DFT results

1. amorphous Mo2C, without spin: PBEsol on rescaled r2SCAN cells (remark: not checked against measurements; a learned potential made the glass) density 9.19 g/cc
2. amorphous HfO2 film surface carrying 6.7 fluorine atoms per nm², top Hf atom (originally bonded to 5 F and 1 O) carrying 2 acac (the surface has 2 F fewer), 1.19 nm² cell: r2SCAN+rVV10 (remark: a state may be metastable; crowded by its periodic images; one patch of a glass that a learned potential made; the surface is metastable, as it has a lower form) q_Bader(Hf) 2.80 e, summed ligand Bader charge -1.36 e, displacement of the Hf atom away from the surface 0.18 Å, shortest bond length between the Hf atom and the surface 1.95 Å, number of surface atoms still bonded to the Hf atom 4